First-principles data

Formula & Space group & Functional & Volume per atom [Å³ per atom] \\
\hline
K6Nb5V5O28 (potassium niobium vanadium oxide) & P31m & r2SCAN & 14.9 \\